Simulation summary

Calculations on HfTiSnO6 (space group P42nm) with r2SCAN yield a minimum Ti–O interatomic distance of 1.95 Å, a minimum Sn–O interatomic distance of 2.06 Å and a minimum Hf–O interatomic distance of 2.08 Å.
With r2SCAN+rVV10, we obtain for Sn₂UPbS₆ (space group R3) a minimum U–S interatomic distance of 2.55 Å, a minimum Sn–S interatomic distance of 2.76 Å and a minimum Pb–S interatomic distance of 2.87 Å.
Calculations on MoPd3Cu2 (space group P4/mmm) with r2SCAN yield a minimum Pd–Cu interatomic distance of 2.60 Å and a minimum Mo–Pd interatomic distance of 2.75 Å.
Calculations on Sn₃Fe (space group Cmce) with r2SCAN yield a NN Fe–Fe separation of 2.55 Å and a minimum Fe–Sn interatomic distance of 2.74 Å.
With r2SCAN, we obtain for ScMnAc₂S₆ (space group P2₁/c) a minimum Mn–S interatomic distance of 2.36 Å, a minimum Sc–S interatomic distance of 2.51 Å and a minimum Ac–S interatomic distance of 3.01 Å.
With r2SCAN+U, we obtain for MnCuK₂Cl₆ (space group I4/mmm) a minimum Cu–Cl interatomic distance of 2.32 Å, a minimum Mn–Cl interatomic distance of 2.41 Å and a minimum K–Cl interatomic distance of 3.43 Å.
Calculations on Al₂GaPd₂Ba (space group Cmcm) with r2SCAN yield a minimum Pd–Al interatomic distance of 2.53 Å, a minimum Pd–Ga interatomic distance of 2.66 Å and a minimum Ba–Al interatomic distance of 3.41 Å.
Calculations on NbVAu (space group Cm) with r2SCAN yield a minimum Nb–V interatomic distance of 2.66 Å and a minimum V–Au interatomic distance of 2.73 Å.
Calculations on Y₈CN₃S₃ (space group R-3m) with r2SCAN yield a minimum Y–N interatomic distance of 2.46 Å, a minimum Y–C interatomic distance of 2.49 Å and a minimum Y–S interatomic distance of 2.75 Å.
With r2SCAN+U, we obtain for Rb3NpO4 (space group P2/c) a minimum Np–O interatomic distance of 2.05 Å and a minimum Rb–O interatomic distance of 2.71 Å.
With r2SCAN, we obtain for gadolinium oxycarbodiimide (space group P6₃/mmc) a minimum C–N interatomic distance of 1.23 Å and a minimum Gd–O interatomic distance of 2.27 Å.
With r2SCAN+U, we obtain for Mn₁₂O₇F₁₇ (space group P1) a minimum Mn–O interatomic distance of 1.84 Å and a minimum Mn–F interatomic distance of 1.95 Å.
Calculations on Mn₂Si (space group Immm) with r2SCAN yield a NN Mn–Mn separation of 2.48 Å and a minimum Mn–Si interatomic distance of 2.57 Å.
Calculations on Mn4FeCo3 (space group Immm) with r2SCAN yield a minimum Mn–Co interatomic distance of 2.46 Å, a minimum Fe–Co interatomic distance of 2.48 Å and a NN Mn–Mn separation of 2.51 Å.
Calculations on iron platinum (space group Cm) with r2SCAN yield a minimum Fe–Pt interatomic distance of 2.58 Å and a NN Fe–Fe separation of 2.61 Å.
Calculations on La4RhSn8 (space group Pmm2) with r2SCAN yield a minimum Rh–Sn interatomic distance of 2.59 Å, a NN Sn–Sn separation of 2.91 Å and a minimum La–Sn interatomic distance of 3.31 Å.